DFT (r2SCAN) run on Cu substituting for Si at the coincidence interface of tetragonal MoSi2(110) with N-terminated TiN(111), one solute atom per 0.71 nm², matched at 4:9 surface cells, rotated by 0.1°, TiN strained by 0.9% and 0.6% (remark: not checked against measurements; an idealized interface, with no sites tried inside the TiN; the fracture surfaces are metastable) finished: E_seg^FS, substitutional solute from bulk MoSi₂ to the MoSi₂ fracture surface (negative = bound) = -0.74 eV
DFT (r2SCAN) run on S_Mo at the coincidence interface of tetragonal MoSi₂(110) with elemental Ru(0001), one solute atom per 1.24 nm², with Ru strained 1.6% and 1.3% to fit a 7:19 surface-cell match at 4.2° rotation (remark: not checked against measurements; an idealized interface, with no sites tried inside the Ru; the conductor would break within itself first) finished: E_seg^FS, substitutional solute from bulk MoSi₂ to the MoSi₂ fracture surface (negative = bound) = -6.60 eV